Calculations on a neutral La vacancy in LaIrZn (space group Pnma) (24-atom cell, from the pure elements) with rev-vdW-DF2 (remark: doubtful: it includes the strain energy of another functional's geometry) yield a defect formation enthalpy ΔH_f of 3.9 eV.
With r²SCAN+SOC, we obtain for MoIr3 (0001) (space group P63/mmc) (6.6 Å film) a calculated energy band gap of 0.0 eV.
Calculations on hexagonal YH3O3 (0001) (7.0 Å film) with r²SCAN yield an E_surf of 0.7 J/m^2.
Calculations on a neutral Te vacancy in Sc5SbTe4 (space group I4/m) (30-atom cell, from the pure elements) with GGA-PBEsol yield a defect formation enthalpy ΔH_f of 3.0 eV.
Calculations on Al5S6 (space group C2/m) with LAK yield a calculated energy band gap of 0.0 eV.
With r²SCAN, we obtain for Pt5Ag3 (space group Amm2) an E_f of 0.0 eV per atom.
Calculations on a neutral Pt vacancy in Pt6ZnSb (space group Fm-3m) (32-atom cell) with r²SCAN yield a mean radial shift ⟨Δr⟩ of the defect's first neighbours (negative if inward) of -0.068 Å and a largest displacement of a host atom of 0.179 Å.
Calculations on a substitutional Al impurity at the Si site (next to 2 C) in SnSi3CGe3 (space group Pmm2) (16.7% Al) with r²SCAN+D3(BJ) yield a DOS near E_F (about ±0.4 eV) of 0.131 states/eV per atom.
Calculations on a substitutional C impurity at the N site in CsH2N (space group P1) (1 in 8) with r²SCAN yield a calculated largest gap near E_F of 2.124 eV and a calculated gap between the highest occupied and lowest unoccupied levels of 2.124 eV.
With TM, we obtain for neutral O in an interstitial position in Ti5TaC5 (space group P-1) (33-atom cell) a DOS near E_F (about ±0.4 eV) of 0.322 states/eV per atom.
With DFT-LDA, we obtain for the (0001) surface of ScPt2Zn2Ga2 (space group R-3m) (6.9 Å film) (remark: doubtful: it includes the strain energy of another functional's geometry) an E_surf of 1.5 J/m^2.
Calculations on a neutral Y-on-Al antisite defect (12-fold site) in YMn2Al5 (space group I4/mmm) (32-atom cell) with GGA-PBEsol yield a DOS near E_F (about ±0.4 eV) of 0.589 states/eV per atom, a spin polarization ratio near the Fermi energy of -23.66 % and a maximum spin magnetic moment on a single atom of 2.171 μ_B.
Calculations on ordered CdS0.2Se0.4Te0.4 (space group Cm) with PET-MAD-S 1.6 (machine-learned potential) yield a Hill shear modulus of 14.19 GPa, a Hill Young's modulus E_H of 38.51 GPa, a Poisson's ratio (Voigt–Reuss–Hill average) of 0.356, an isotropic aggregate V_P of 3.405 km s⁻¹, an isotropic aggregate V_S of 1.608 km s⁻¹ and a θ_D from elastic constants of 172.5 K.
With MACE-MPA-0 (machine-learned potential), we obtain for MgFe4Rh5 (space group P4/mmm) a lowest q = 0 optical phonon frequency ν_opt (minus sign if imaginary) of 66.90 cm⁻¹.
With HSE, we obtain for Si substituting for Ga in Sc3Ga (space group Pm-3m) (12.5% Si) a DOS near E_F (about ±0.4 eV) of 1.113 states/eV per atom.
Calculations on Ba3Mg3Au6ZnCd2 (space group C2) with DFT-LDA (remark: doubtful: it includes the strain energy of another functional's geometry) yield an energy of mixing ΔE_mix (reference states: BaMgAu2Zn and BaMgAu2Cd, both in space group C2) of 5.525 meV per atom.
With HSE, we obtain for a neutral Rh-on-Co antisite defect (site 1 of 2) in RhCo2Ni3Al6 (space group Amm2) (24-atom cell, from the pure elements) (remark: doubtful: it includes the strain energy of another functional's geometry) a defect formation enthalpy ΔH_f of -1.8 eV.
Calculations on RhCo2Ni (11-20) (space group P3m1) (6.4 Å film) with r²SCAN yield a workfunction of 4.4 eV.
Calculations on a neutral As-on-Ru antisite defect (next to 2 As and 4 P) in RuAsP (space group P2/m) (24-atom cell, from the pure elements) with r²SCAN yield a defect formation enthalpy ΔH_f of 4.8 eV.
With HSE, we obtain for Cs2AgNbSe4 (space group Fddd) a calculated largest gap near E_F of 2.711 eV and a calculated gap between the highest occupied and lowest unoccupied levels of 2.711 eV.
Calculations on a neutral Zn-on-Al antisite (site 2 of 3) in Ta2Zn3Al3 (space group Pmmm) (32-atom cell, from the pure elements) with r²SCAN yield a defect formation enthalpy ΔH_f of 0.0 eV.
Calculations on a substitutional Ge impurity at the Al site (9-fold site) in Ti6Rh7Al16 (space group Fm-3m) (1 in 16) with DFT-LDA yield a DOS near E_F (about ±0.4 eV) of 0.521 states/eV per atom.
Calculations on a neutral Ta self-interstitial in ordered LaTa0.5Nb0.5O4 (space group C2) (24-atom cell, from the pure elements) with MACE-MPA-0+D3(BJ) (machine-learned potential) yield a defect formation enthalpy ΔH_f of 4.1 eV.
With r²SCAN, we obtain for a neutral Zn vacancy in Pd6CuZn2 (space group Fmmm) (27-atom cell) a DOS near E_F (about ±0.4 eV) of 0.720 states/eV per atom.